DFT results

[PBEsol] MnFe2Co2Ni7 (Pmmm), Cu substituting for Ni (site 2 of 5), 14.3% Cu: electronic density of states near the Fermi level (within about 0.4 eV) = 0.828 states/eV per atom, spin polarisation near the Fermi level = -46.43 %, total spin moment m_s of the cell = 15.7 Bohr magnetons, largest single-site spin moment (m_max) = 3.175 Bohr magnetons
[PBEsol] Ge₃Sn (C2/m): d_min (non-H atoms only) = 2.481 angstrom
[LDA] S₃SeW₂ (Cm), two-dimensional crystal, 1 layer: valence band maximum below the vacuum level = 5.76 eV
[MEAM (force field)] CoFe₄ (110) (I4/m), 8.9 Å film: surface energy σ = 2.44 J/m^2
[PBE] Ge₄SSe₃, two-dimensional crystal: valence band maximum below the vacuum level = 4.58 eV
[HSE06@PBE] AsGa₃P₂ (11-20) (P3m1), 5.9 Å film: calculated E_g = 1.08 eV
[r2SCAN+D3(BJ)] HfS₄Zr (C2/m), two-dimensional crystal, 1 layer: mean nearest-neighbor separation = 2.545 angstrom, thickness t measured between outermost atomic centres = 2.898 angstrom, unit-cell edge length a = 3.654 angstrom, unit-cell parameter b = 12.65 angstrom
[PBEsol] Ni₅Pd₂ (100) (C2/m), 12.0 Å film: surface energy σ = 2.49 J/m^2
[PBE] C₆Ta₅Zr (100) (C2/m), 4.8 Å film: surface energy σ = 3.61 J/m^2
[r2SCAN+rVV10] TaNbCo6 (P-6m2), neutral H interstitial, 24-atom cell, from the pure elements: ΔE_f = -0.16 eV
[PBE] Mo₂Nb₂W (110) (C2/m), 12.7 Å film (remark: doubtful: it includes the strain energy of another functional's geometry): surface energy σ = 2.83 J/m^2
[HSE03] AlN₂Sc (Pmmm), under +1.6% of biaxial strain in the (100) plane ({110} on the underlying cubic axes): calculated largest spacing between adjacent energy levels near the Fermi level = 1.570 eV, calculated HOMO-LUMO energy gap ΔE_HL = 1.570 eV